{"compound": "SiF2I2 on CsCl-type RuSi(110) terminated by both Ru and Si", "method": "detailed balance with unit sticking on rev-vdW-DF2", "remark": "this method missed its lab check on binding energies; an adsorbed state has a lower form, perhaps behind a barrier", "base-10 logarithm of the desorption rate constant in s⁻¹ at 200 °C": 8.3, "base-10 logarithm of the desorption rate constant in s⁻¹ at 300 °C": 9.8, "base-10 logarithm of the desorption rate constant in s⁻¹ at 400 °C": 10.7}
{"compound": "bare Ru(0001) slab", "system": "reaction Hf(NMe2)4 → Hf(NMe2)3* + NMe2* (Hf(NMe2)4 = tetrakis(dimethylamido)hafnium) at a full inhibitor layer of methanethiol (bound by MeSH → CH3S* + ½ H2; 6.3 per nm²), 1.57 nm² supercell, gas pressure 10 Pa", "method": "transition-state theory on rev-vdW-DF2//r2SCAN+rVV10", "remark": "not checked against measurements; an unconfirmed saddle; the inhibitors move aside, over an unknown barrier; with estimated vibrations", "log k (base 10, k in s⁻¹) for the surface reaction from the adsorbed state at 250 °C": -14.0}
{"compound": "bare Cu(111)", "system": "surface Cu atom (bonded to 9 Cu, and to Cl of the adsorbate; level with the adsorbate-free surface's top heavy atom; one of 6 alike) beside the adsorbed product of the step MoO2Cl* → MoO2* + Cl* (earlier: MoO2Cl2 dissociates at its bond to Cl), coverage 1.14 per nm²", "method": "PBEsol ΔSCF on r2SCAN+rVV10 geometries", "remark": "its lab check passed, but had no case like this; the product may have lower forms", "Cu 2p3/2 XPS peak position on a Fermi-referenced binding-energy scale calibrated with one measured line [eV]": 932.57, "Cu 2p3/2 chemical shift referenced to the substrate's own Cu 2p3/2 line [eV]": -0.24}
{"compound": "initially bare amorphous InGaZnO4, after adsorbing 15.5 H per nm²", "system": "1.16 nm² cell", "method": "r2SCAN+rVV10", "remark": "a rebuilt layer, which a real surface needn't reach; electrons probably enter the slab's conduction band, so it's sensitive to the cell and method; one patch of a glass that a learned potential made", "vacuum potential energy step change from the unmodified surface, relative to the deep-slab potential [eV]": -0.62}
{"compound": "Si(001)-(2×1)-H surface", "system": "reaction SiH2(g) + H* → SiH3* (insertion in a surface bond) at a surface Ge atom next to Si, surface cell area 2.36 nm²", "method": "rev-vdW-DF2//r2SCAN+rVV10", "remark": "not checked against measurements; a structure isn't fully relaxed", "ΔE_rxn from the separated reactants to the product [eV]": -2.87}
{"compound": "ordered Ga0.125Al0.875N", "space_group": "Cm", "system": "W-on-Al substitution, ordered alloy, Wyckoff position 4b, coordinated by 4 N at an average distance of 1.89 Å", "method": "DD-RSH-CAM", "nearest-neighbor W-N distance (charge state +3) [Å]": 1.85, "tungsten displacement from the lattice site in the +3 charge state [Å]": 0.03, "nearest-neighbor W-N distance (charge state +2) [Å]": 1.89, "tungsten displacement from the lattice site in the +2 charge state [Å]": 0.10, "nearest-neighbor W-N distance (charge state +1) [Å]": 1.97, "tungsten displacement from the lattice site in the +1 charge state [Å]": 0.18}
{"compound": "4H-SiC", "system": "Ti interstitial, atoms exchanged with reservoirs of the pure elements", "method": "r2SCAN with HSE06 band edges", "remark": "a lower state may be missing; not checked against measurements", "E_form (EF at midgap) [eV]": 5.72, "energetically most favorable charge state, Fermi level halfway between VBM and CBM [e]": 2}
{"compound": "Si2N2O", "space_group": "Cmc2_1", "system": "F-on-O substitution neighboring a P-on-Si substitution, charge -2, atom: Si with 1 F at 1.59 Å and 3 N at 1.71 to 1.72 Å, 1.6 Å from the defect", "method": "PBEsol ΔSCF on r2SCAN geometries", "remark": "such values missed their lab check; the frozen core may make Si's shifts 10 to 20% too large", "Si 2p BE shift vs. pristine crystal [eV]": -0.72}